Simulation summary

Crystal	Symmetry	Theory	Formation enthalpy [eV per atom]
Cu6In2N	#225	DFT (r2SCAN)	0.2